Simulation summary

| Formula | Space group | Case | Functional | Remark | Result |
|---|---|---|---|---|---|
| Rb₂SrCr₂O₈ | R-3m | free holes | HSE06 with spin–orbit coupling | - | thermopower S with 1e+18 carriers/cm³ at 300 K 684 μV/K; thermopower S with 1e+19 carriers/cm³ at 300 K 486 μV/K; thermopower S with 1e+20 carriers/cm³ at 300 K 291 μV/K; thermopower S with 1e+21 carriers/cm³ at 300 K 115 μV/K |
| tribarium tungstate | R-3 | free carriers (electrons) | r2SCAN with spin–orbit coupling | - | thermopower S with 1e+18 carriers/cm³ at 300 K -608 μV/K; thermopower S with 1e+19 carriers/cm³ at 300 K -410 μV/K; thermopower S with 1e+20 carriers/cm³ at 300 K -219 μV/K; thermopower S with 1e+21 carriers/cm³ at 300 K -59 μV/K |
| GaAl₂As₃ | Cc | free carriers (electrons) | r2SCAN with spin–orbit coupling | - | thermopower S with 1e+18 carriers/cm³ at 300 K -480 μV/K; thermopower S with 1e+19 carriers/cm³ at 300 K -285 μV/K; thermopower S with 1e+20 carriers/cm³ at 300 K -116 μV/K; thermopower S with 1e+21 carriers/cm³ at 300 K -49 μV/K |
| ZrRhBi | F-43m | electrons | HSE06 with spin–orbit coupling | - | thermopower S with 1e+18 carriers/cm³ at 300 K -665 μV/K; thermopower S with 1e+19 carriers/cm³ at 300 K -467 μV/K; thermopower S with 1e+20 carriers/cm³ at 300 K -270 μV/K; thermopower S with 1e+21 carriers/cm³ at 300 K -94 μV/K |
| calcium dioxide | C2/c | free carriers (electrons) | r2SCAN with spin–orbit coupling | - | thermopower S with 1e+18 carriers/cm³ at 300 K -660 μV/K; thermopower S with 1e+19 carriers/cm³ at 300 K -462 μV/K; thermopower S with 1e+20 carriers/cm³ at 300 K -268 μV/K; thermopower S with 1e+21 carriers/cm³ at 300 K -97 μV/K |
| Cu₂MgIn₂S₅ | Cm | free carriers (electrons) | HSE06 with spin–orbit coupling | - | thermopower S with 1e+18 carriers/cm³ at 300 K -281 μV/K; thermopower S with 1e+19 carriers/cm³ at 300 K -112 μV/K; thermopower S with 1e+20 carriers/cm³ at 300 K -31 μV/K |
| SrAgAs | P6₃/mmc | free carriers (electrons) | r2SCAN with spin–orbit coupling | The undoped crystal's own electrons and holes change the coefficient by 10 μV/K or more up to 10¹⁸ per cm³ at 600 K and up to 10¹⁹ at 900 K, and the second set's often at heavier doping and lower temperature too. Those values hang on the gap, and on giving electrons and holes the same relaxation time. r2SCAN usually makes a gap too narrow. HSE06 gives these bands a gap of 0.32 eV | thermopower S with 1e+18 carriers/cm³ at 300 K -107 μV/K; thermopower S with 1e+19 carriers/cm³ at 300 K -43 μV/K; thermopower S with 1e+20 carriers/cm³ at 300 K -71 μV/K |
| BaNb2O6 | C2221 | electrons | r2SCAN with spin–orbit coupling | - | thermopower S with 1e+18 carriers/cm³ at 300 K -694 μV/K; thermopower S with 1e+19 carriers/cm³ at 300 K -496 μV/K; thermopower S with 1e+20 carriers/cm³ at 300 K -299 μV/K; thermopower S with 1e+21 carriers/cm³ at 300 K -105 μV/K |
| strontium hafnium oxide | Imma | free holes | HSE06 with spin–orbit coupling | - | thermopower S with 1e+18 carriers/cm³ at 300 K 711 μV/K; thermopower S with 1e+19 carriers/cm³ at 300 K 513 μV/K; thermopower S with 1e+20 carriers/cm³ at 300 K 321 μV/K; thermopower S with 1e+21 carriers/cm³ at 300 K 161 μV/K |
| Sr₃O(CO₄) | I4/mcm | free holes | r2SCAN with spin–orbit coupling | - | thermopower S with 1e+18 carriers/cm³ at 300 K 575 μV/K; thermopower S with 1e+19 carriers/cm³ at 300 K 379 μV/K; thermopower S with 1e+20 carriers/cm³ at 300 K 203 μV/K; thermopower S with 1e+21 carriers/cm³ at 300 K 99 μV/K |
| Sr₂Bi₂O₅ | Pnma | free holes | HSE06 with spin–orbit coupling | - | thermopower S with 1e+18 carriers/cm³ at 300 K 622 μV/K; thermopower S with 1e+19 carriers/cm³ at 300 K 424 μV/K; thermopower S with 1e+20 carriers/cm³ at 300 K 227 μV/K; thermopower S with 1e+21 carriers/cm³ at 300 K 71 μV/K |
| black elemental phosphorus | Cmce | free holes | r2SCAN with spin–orbit coupling | The undoped crystal's own electrons and holes change the coefficient by 10 μV/K or more up to 10¹⁹ per cm³ at 300 K, up to 10¹⁹ at 600 K and up to 10²⁰ at 900 K, and the second set's often at heavier doping and lower temperature too. Those values, of which some even have their sign reversed, hang on the gap, and on giving electrons and holes the same relaxation time. r2SCAN can close a real gap. HSE06 gives these bands a gap of 0.41 eV | thermopower S with 1e+18 carriers/cm³ at 300 K 34 μV/K; thermopower S with 1e+19 carriers/cm³ at 300 K 101 μV/K; thermopower S with 1e+20 carriers/cm³ at 300 K 41 μV/K |
| AgCd₂GaO₄ | I-42m | free carriers (electrons) | r2SCAN with spin–orbit coupling | The undoped crystal's own electrons and holes change the coefficient by 10 μV/K or more up to 10¹⁹ per cm³ at 300 K, up to 10¹⁹ at 600 K and up to 10²⁰ at 900 K, and the second set's often at heavier doping and lower temperature too. Those values hang on the overlap, and on giving electrons and holes the same relaxation time. r2SCAN can close a real gap. HSE06 gives these bands a gap of 1.07 eV | thermopower S with 1e+18 carriers/cm³ at 300 K -51 μV/K; thermopower S with 1e+19 carriers/cm³ at 300 K -59 μV/K; thermopower S with 1e+20 carriers/cm³ at 300 K -29 μV/K |
| LaTiNbO6 | C2 | holes | r2SCAN with spin–orbit coupling | - | thermopower S with 1e+18 carriers/cm³ at 300 K 702 μV/K; thermopower S with 1e+19 carriers/cm³ at 300 K 504 μV/K; thermopower S with 1e+20 carriers/cm³ at 300 K 310 μV/K; thermopower S with 1e+21 carriers/cm³ at 300 K 138 μV/K |
| BaPt(PO₄)₂ | C2/m | free carriers (electrons) | r2SCAN with spin–orbit coupling | - | thermopower S with 1e+18 carriers/cm³ at 300 K -696 μV/K; thermopower S with 1e+19 carriers/cm³ at 300 K -498 μV/K; thermopower S with 1e+20 carriers/cm³ at 300 K -302 μV/K; thermopower S with 1e+21 carriers/cm³ at 300 K -120 μV/K |
| CaTiF6 | Fm-3m | electrons | r2SCAN with spin–orbit coupling | The electrons are so heavy that they may hop rather than move in bands, which the calculation assumes | thermopower S with 1e+18 carriers/cm³ at 300 K -834 μV/K; thermopower S with 1e+19 carriers/cm³ at 300 K -636 μV/K; thermopower S with 1e+20 carriers/cm³ at 300 K -437 μV/K; thermopower S with 1e+21 carriers/cm³ at 300 K -238 μV/K |